tetragonal SnAgNaMgS4 [No. 82] by PET-OMat-S (machine-learned potential) -> volume 26 Å³ per atom
hcp Ag [No. 194] by DFT-PBEsol -> density of states within about 0.2 eV of the Fermi level 0.289 states/eV per atom, mean Fermi velocity 12.89 10⁵ m/s, shear modulus (Hill average) 35.57 GPa, Young's modulus (Hill average) 96.90 GPa, elastic constant C11 165.6 GPa, elastic constant C12 101.7 GPa [experiment: Ag (Fm-3m): shear modulus = 28 GPa (approximate), Young's modulus = 83 GPa (bulk reference value)]
hexagonal Zr2CN [No. 194], constrained to the Nb2CN lattice by BEEF-vdW -> density of states within about 0.2 eV of the Fermi level 0.346 states/eV per atom
hexagonal V2Ta3N5 [No. 187] by DFT-PBEsol -> elastic constant C33 874.0 GPa, elastic constant C44 247.5 GPa, Poisson's ratio (Hill average) 0.210, longitudinal speed of sound in a polycrystal 7.553 km/s, transverse speed of sound in a polycrystal 4.576 km/s, elastic Debye temperature 703.7 K
monoclinic Zn4Cd2S2TeSe3 [No. 5] by DFT-PBEsol (remark: doubtful) -> static permittivity 11
tetragonal CaRbH2F [No. 123] by WC -> energy of formation -1.6 eV per atom
trigonal Al2NP [No. 156], pressure: 2.5 GPa by vdW-DF3-opt1 -> volume 15 Å³ per atom
monoclinic MoNb2HfC4 [No. 10] by PET-OMat-S (machine-learned potential) (remark: without LO-TO splitting) -> top optical phonon 690 cm⁻¹